Computed values

MgRhCuSn (space group F-43m) by PET-OMat-S (machine-learned potential) => GH 27.90 GPa, Young's modulus (Voigt–Reuss–Hill average) 77.34 GPa, elastic stiffness coefficient c11 121.9 GPa, elastic stiffness coefficient c12 108.6 GPa, elastic stiffness coefficient c44 64.50 GPa, Hill-averaged Poisson ratio 0.386
La2RuLi3 (space group R-3m, no. 166) by SevenNet-0 (machine-learned potential) (remark: doubtful: the cell is unstable against strain in DFT) => GH 13.51 GPa, Young's modulus (Voigt–Reuss–Hill average) 37.53 GPa, elastic stiffness coefficient c11 79.39 GPa, elastic stiffness coefficient c12 68.63 GPa, elastic stiffness coefficient c13 28.13 GPa, elastic stiffness coefficient c33 98.85 GPa
Mg2Sc6C (space group Fm-3m) by MACE-MPA-0 (machine-learned potential) => GH 27.63 GPa, Young's modulus (Voigt–Reuss–Hill average) 71.52 GPa, elastic stiffness coefficient c11 74.57 GPa, elastic stiffness coefficient c12 49.72 GPa, elastic stiffness coefficient c44 46.78 GPa, Hill-averaged Poisson ratio 0.294
Sr2ZnO2I2 (space group C2/m, no. 12) by DFT-PBEsol => GH 17.19 GPa, Young's modulus (Voigt–Reuss–Hill average) 44.57 GPa, Hill-averaged Poisson ratio 0.296, vL (polycrystal) 3.381 km/s, speed of sound (shear waves, polycrystal) 1.819 km/s
NaAgSe (space group Cmme) by PET-MAD-S 1.6+D3(BJ) (machine-learned potential) (remark: doubtful: it relaxed to a cell whose proportions differ from the given one's by over 8%) => GH 6.28 GPa, Young's modulus (Voigt–Reuss–Hill average) 17.44 GPa, Hill-averaged Poisson ratio 0.390, vL (polycrystal) 2.798 km/s, speed of sound (shear waves, polycrystal) 1.189 km/s, elastic Debye temperature θD 134.8 K
SrZnC2N4 (space group Cmcm, no. 63) by SevenNet-0 (machine-learned potential) => GH 16.70 GPa, Young's modulus (Voigt–Reuss–Hill average) 45.85 GPa, Hill-averaged Poisson ratio 0.373, vL (polycrystal) 5.045 km/s, speed of sound (shear waves, polycrystal) 2.272 km/s, elastic Debye temperature θD 309.7 K
CdZn4S3Te2 (space group Imm2, no. 44) by Stillinger-Weber (force field) => GH 28.44 GPa, Young's modulus (Voigt–Reuss–Hill average) 76.33 GPa, Hill-averaged Poisson ratio 0.342, vL (polycrystal) 4.872 km/s, speed of sound (shear waves, polycrystal) 2.389 km/s, elastic Debye temperature θD 276.3 K
SbInTe2 (space group R-3m) by DFT-PBEsol => GH 22.75 GPa, Young's modulus (Voigt–Reuss–Hill average) 57.50 GPa, elastic stiffness coefficient c11 73.11 GPa, elastic stiffness coefficient c12 21.12 GPa, elastic stiffness coefficient c13 32.31 GPa, elastic stiffness coefficient c33 49.39 GPa
scandium orthovanadate (ScVO4) (space group Cmcm, no. 63) by DFT-PBEsol => GH 46.43 GPa, Young's modulus (Voigt–Reuss–Hill average) 118.2 GPa, relative energy vs. the I41/amd polymorph 18.04 meV/atom, Hill-averaged Poisson ratio 0.273, vL (polycrystal) 6.597 km/s
ZnCdHg2SeS2Te (space group Pm, no. 6) by PET-OMat-S (machine-learned potential) => GH 15.74 GPa, Young's modulus (Voigt–Reuss–Hill average) 42.37 GPa, maximum zone-centre vibrational frequency of the computational cell 248.9 cm-1, ΔE_mix vs. Pm Cd2Hg2SeS2Te and Pm Zn2Hg2SeS2Te 1.487 meV/atom, Hill-averaged Poisson ratio 0.346, vL (polycrystal) 3.266 km/s
TaVN (space group P-3m1) by PET-MAD-S 1.6 (machine-learned potential) => GH 77.75 GPa, Young's modulus (Voigt–Reuss–Hill average) 210.7 GPa, elastic stiffness coefficient c11 401.2 GPa, elastic stiffness coefficient c12 130.6 GPa, elastic stiffness coefficient c13 176.3 GPa, elastic stiffness coefficient c33 417.0 GPa
Ba2Sb2O5 (space group P21/c) by DFT-PBEsol => GH 28.08 GPa, Young's modulus (Voigt–Reuss–Hill average) 72.87 GPa, maximum zone-centre vibrational frequency of the computational cell 627.8 cm-1, Hill-averaged Poisson ratio 0.297, vL (polycrystal) 3.914 km/s, speed of sound (shear waves, polycrystal) 2.102 km/s